When the reaction Si2Cl6* → SiCl2SiCl3* + Cl* on Si-terminated CoSi2(111) precovered with 2.0 Co(Cp) per nm² (slab cell with a surface area of 1.49 nm²) is calculated with harmonic transition-state theory on RPBE//rev-vdW-DF2 (remark: the barrier may be too low, as DFT didn't follow the whole path), the log10 of the reverse rate constant in s⁻¹ at 300 °C, per site at unit coverages is 3.9 and the log10 of the reactive sticking coefficient at 300 °C, neglecting site blocking by the layer is -16.1.

When the reaction Ti(C2H5)(CH3)Cl2* + H* → Ti(CH3)Cl2* + C2H6* on Al-terminated γ-TiAl(110) is calculated with harmonic transition-state theory on r2SCAN+rVV10//rev-vdW-DF2 (remark: the same calculation in rev-vdW-DF2 missed its lab check on barriers; the energy of spin polarization is rev-vdW-DF2's; a much lower path may exist; the slab's lower magnetic state isn't used), the log10 of the reverse rate constant in s⁻¹ at 300 °C, per site at unit coverages is 1.1.

We ran harmonic transition-state theory on r2SCAN+rVV10//rev-vdW-DF2 on Cu(P(CH3)3)* → Cu* + P(CH3)3* over the Al-terminated θ-CuAl2 (001) surface (remark: the same calculation in rev-vdW-DF2 missed its lab check on barriers; the surface itself rearranges) and found that its log10 of the reverse rate constant in s⁻¹ at 300 °C, per site at unit coverages is 8.7.

We ran harmonic transition-state theory on RPBE//rev-vdW-DF2 on the reaction CHC* → CH* + C* on Co/Si-terminated CoSi(100) precovered with 12.8 Si per nm² (slab cell with a surface area of 1.17 nm²) (remark: the surface itself rearranges; the barrier may be too high, as the path starts above the reactants' lowest state; the products may have a lower form, or attract) and found that its log10 of the reverse rate constant in s⁻¹ at 300 °C, per site at unit coverages is 5.3.